r2SCAN meta-GGA run on cubic CaPdCu₄ (space group F4̄3m) finished: bulk elastic modulus = 113 GPa
r2SCAN meta-GGA run on Ag4SnP10 (space group R3m) finished: bulk elastic modulus = 67 GPa
r2SCAN meta-GGA run on orthorhombic Sr₃Pd₃Zn (space group Cmcm) finished: bulk elastic modulus = 51 GPa
r2SCAN meta-GGA run on trigonal Fe₅Si (space group P3̄m1) finished: bulk elastic modulus = 177 GPa